| crystal | case | method | remark | 5th peak energy in O K-XANES (of 5 peaks) [eV] |
|---|---|---|---|---|
| amorphous In-Ga oxide (In:Ga = 1:2) | O atom (of a hydroxyl; neighbours Ga at 1.85 Å (which has 4 O), In at 2.35 Å (6 O), In at 2.49 Å (6 O); H at 1.013 Å; 1.01 Å from the defect) at interstitial H (charge +1; as a hydroxyl; nearest metals Ga at 2.4 Å, In at 2.8 Å, Ga at 2.8 Å, In at 3.0 Å and Ga at 3.1 Å), 1 eV broadening, energy scale calibrated to ZnO's measured peak | LAK with a full core hole on r2SCAN geometries | such values missed their lab check; a learned potential made the glass | 546.6 |